rhombohedral PbCsF₃ / DFT (PBEsol) / low-frequency dielectric constant: 16.2